| Crystal | Symmetry | Functional | Lowest Γ-point phonon frequency excluding acoustic modes (imaginary reported as negative) [cm^-1] |
|---|---|---|---|
| C5H7N3O3 | P21/c | rVV10 | 28.20 |